First-principles data

crystal	symmetry	system	functional	highest power factor over relaxation time (300 K) [×10¹⁰ W/(m K² s)]	highest power factor over relaxation time (600 K) [×10¹⁰ W/(m K² s)]	highest power factor over relaxation time (900 K) [×10¹⁰ W/(m K² s)]
Tl3V5O14	P31m, #157	n-type carriers	HSE06+SOC	18	29	29